Computed values

bare β-Ga2O3(010), surface Ga atom (bonded to 4 O, and to C of the adsorbate; 0.3 Å above the adsorbate-free surface's top heavy atom) beside reacted hexafluorobutadiene (split into F (on Ga) and C4F5 (on Ga and O)), coverage 0.73 per nm² by PBEsol ΔSCF on r2SCAN+rVV10 geometries (remark: its lab check passed, but had no case like this; the surface is metastable, as it has a lower form; other products may be lower) -> EB(Ga 2p3/2) − EB(substrate Ga 2p3/2) 0.39 eV